Simulation summary

Q: What does detailed balance with unit sticking on optB88-vdW//rev-vdW-DF2 give for Co(Me-amd)2 adsorbed on Al/Co-terminated CoAl(110) (Me-amd: N,N'-dimethylacetamidinate) (remark: the same calculation in rev-vdW-DF2 missed its lab check on binding energies)?
A: The log10 of the rate constant for desorption in s⁻¹ at 400 °C is -2.2.

Q: What does detailed balance with unit sticking on rev-vdW-DF2 give for AlCl₂F on Al-terminated D0₂₃-ZrAl₃(110) (remark: this method missed its lab check on binding energies)?
A: The log10 of the rate constant for desorption in s⁻¹ at 200 °C is -6.8, the log10 of the rate constant for desorption in s⁻¹ at 300 °C is -2.7 and the log10 of the rate constant for desorption in s⁻¹ at 400 °C is 0.2.

Q: What does detailed balance with unit sticking on optB88-vdW//rev-vdW-DF2 give for ZrF3 adsorbed on Si-terminated ZrSi2(021) (axes c < a < b) (remark: the same calculation in rev-vdW-DF2 missed its lab check on binding energies)?
A: The log10 of the rate constant for desorption in s⁻¹ at 200 °C is -13.4, the log10 of the rate constant for desorption in s⁻¹ at 300 °C is -8.0 and the log10 of the rate constant for desorption in s⁻¹ at 400 °C is -4.2.

Q: What does detailed balance with unit sticking on r2SCAN+rVV10//rev-vdW-DF2 give for BH₂OC(CF₃)(CHC(CF₃)(O))/Ir(100) (remark: the same calculation in rev-vdW-DF2 missed its lab check on binding energies; a lower, chelated state may have been missed; some starts fell apart, so it may be short-lived)?
A: The log10 of the rate constant for desorption in s⁻¹ at 200 °C is -8.4, the log10 of the rate constant for desorption in s⁻¹ at 300 °C is -3.6 and the log10 of the rate constant for desorption in s⁻¹ at 400 °C is -0.3.

Q: What does detailed balance with unit sticking on r2SCAN+rVV10//rev-vdW-DF2 give for NO on the Si/Ti-terminated C54 TiSi₂(131) surface (a < b < c setting) (remark: the same calculation in rev-vdW-DF2 missed its lab check on binding energies)?
A: The log10 of the rate constant for desorption in s⁻¹ at 200 °C is -22.8, the log10 of the rate constant for desorption in s⁻¹ at 300 °C is -15.8 and the log10 of the rate constant for desorption in s⁻¹ at 400 °C is -10.9.

Q: What does detailed balance with unit sticking on optB88-vdW//rev-vdW-DF2 give for CH₃CH(CH₃)NC(CH₃)NC(CH₃)CH₃/NiAl(100) (Al-terminated) (remark: the same calculation in rev-vdW-DF2 missed its lab check on binding energies)?
A: The log10 of the rate constant for desorption in s⁻¹ at 200 °C is -18.5, the log10 of the rate constant for desorption in s⁻¹ at 300 °C is -11.8 and the log10 of the rate constant for desorption in s⁻¹ at 400 °C is -7.1.

Task: estimate the detailed balance with unit sticking on RPBE//rev-vdW-DF2 result for Al(CH3)2F adsorbed on Al-terminated Ni2Al3(10-11) (remark: the same calculation in rev-vdW-DF2 missed its lab check on binding energies).
Answer: log10 of the rate constant for desorption in s⁻¹ at 200 °C 5.9, log10 of the rate constant for desorption in s⁻¹ at 300 °C 7.8 and log10 of the rate constant for desorption in s⁻¹ at 400 °C 9.1

Task: estimate the detailed balance with unit sticking on optB88-vdW//rev-vdW-DF2 result for Al(C2H5)2Cp adsorbed on Al/Cu-terminated η2-CuAl(001) (axes b < c < a) (remark: the same calculation in rev-vdW-DF2 missed its lab check on binding energies; an adsorbate's ring lies on the surface, and has nearly left its metal).
Answer: log10 of the rate constant for desorption in s⁻¹ at 200 °C 1.6, log10 of the rate constant for desorption in s⁻¹ at 300 °C 4.9 and log10 of the rate constant for desorption in s⁻¹ at 400 °C 7.1

Q: What does detailed balance with unit sticking on r2SCAN+rVV10//rev-vdW-DF2 give for adsorbed SiCl₃N(CH₃)₂ on Ni–Si-terminated NiSi(010) (lattice constants ordered b < a < c) (remark: the same calculation in rev-vdW-DF2 missed its lab check on binding energies)?
A: The log10 of the rate constant for desorption in s⁻¹ at 200 °C is 9.8, the log10 of the rate constant for desorption in s⁻¹ at 300 °C is 11.1 and the log10 of the rate constant for desorption in s⁻¹ at 400 °C is 11.9.

Task: estimate the detailed balance with unit sticking on r2SCAN+rVV10//rev-vdW-DF2 result for BHF₂ adsorbed on the Pt (111) facet (remark: the same calculation in rev-vdW-DF2 missed its lab check on binding energies; some starts fell apart, so it may be short-lived).
Answer: log10 of the rate constant for desorption in s⁻¹ at 200 °C 13.2, log10 of the rate constant for desorption in s⁻¹ at 300 °C 13.3 and log10 of the rate constant for desorption in s⁻¹ at 400 °C 13.3

Task: estimate the detailed balance with unit sticking on r2SCAN+rVV10//rev-vdW-DF2 result for ScCp3 adsorbed on Sc/Si-terminated ScSi(010) (axes c < a < b) (remark: the same calculation in rev-vdW-DF2 missed its lab check on binding energies; an adsorbate's ring lies on the surface, and has nearly left its metal).
Answer: log10 of the rate constant for desorption in s⁻¹ at 200 °C -2.9, log10 of the rate constant for desorption in s⁻¹ at 300 °C 0.7 and log10 of the rate constant for desorption in s⁻¹ at 400 °C 3.3

Q: What does detailed balance with unit sticking on RPBE//rev-vdW-DF2 give for O₃ adsorbed on the Rh (100) facet (remark: the same calculation in rev-vdW-DF2 missed its lab check on binding energies; a stray imaginary mode, so a lower structure may lie near; some starts fell apart, so it may be short-lived)?
A: The log10 of the rate constant for desorption in s⁻¹ at 200 °C is -5.9, the log10 of the rate constant for desorption in s⁻¹ at 300 °C is -2.1 and the log10 of the rate constant for desorption in s⁻¹ at 400 °C is 0.5.

Q: What does detailed balance with unit sticking on rev-vdW-DF2 give for Ru(dmbd)(CO)3 adsorbed on Ru(10-15) (dmbd: 2,3-dimethylbutadiene) (remark: this method missed its lab check on binding energies)?
A: The log10 of the rate constant for desorption in s⁻¹ at 200 °C is -32.1, the log10 of the rate constant for desorption in s⁻¹ at 300 °C is -23.0 and the log10 of the rate constant for desorption in s⁻¹ at 400 °C is -16.7.

Task: estimate the detailed balance with unit sticking on r2SCAN+rVV10//rev-vdW-DF2 result for O2 adsorbed on Al/Cu-terminated θ-CuAl2(101) (remark: the same calculation in rev-vdW-DF2 missed its lab check on binding energies; some starts fell apart, so it may be short-lived).
Answer: log10 of the rate constant for desorption in s⁻¹ at 200 °C -14.9, log10 of the rate constant for desorption in s⁻¹ at 300 °C -9.5 and log10 of the rate constant for desorption in s⁻¹ at 400 °C -5.6

Q: What does detailed balance with unit sticking on rev-vdW-DF2 give for Al(C₂H₅)Cl₂* on Al/Ru-terminated RuAl(110) (remark: this method missed its lab check on binding energies)?
A: The log10 of the rate constant for desorption in s⁻¹ at 200 °C is -6.6, the log10 of the rate constant for desorption in s⁻¹ at 300 °C is -2.3 and the log10 of the rate constant for desorption in s⁻¹ at 400 °C is 0.6.

Q: What does detailed balance with unit sticking on optB88-vdW//rev-vdW-DF2 give for CH₃C(CH₂)CH₃ adsorbed on the Ni (111) facet (remark: the same calculation in rev-vdW-DF2 missed its lab check on binding energies)?
A: The log10 of the rate constant for desorption in s⁻¹ at 200 °C is 6.3, the log10 of the rate constant for desorption in s⁻¹ at 300 °C is 8.3 and the log10 of the rate constant for desorption in s⁻¹ at 400 °C is 9.6.

Task: estimate the detailed balance with unit sticking on rev-vdW-DF2 result for MoOBr on (110)-oriented tetragonal MoSi₂ with a mixed Mo/Si terminating layer (remark: this method missed its lab check on binding energies).
Answer: log10 of the rate constant for desorption in s⁻¹ at 200 °C -39.2, log10 of the rate constant for desorption in s⁻¹ at 300 °C -29.1 and log10 of the rate constant for desorption in s⁻¹ at 400 °C -22.1

Q: What does detailed balance with unit sticking on RPBE//rev-vdW-DF2 give for Zn(C₂H₅)₂ adsorbed on the W (110) facet (remark: the same calculation in rev-vdW-DF2 missed its lab check on binding energies; some starts fell apart, so it may be short-lived)?
A: The log10 of the rate constant for desorption in s⁻¹ at 200 °C is 11.5, the log10 of the rate constant for desorption in s⁻¹ at 300 °C is 12.4 and the log10 of the rate constant for desorption in s⁻¹ at 400 °C is 13.1.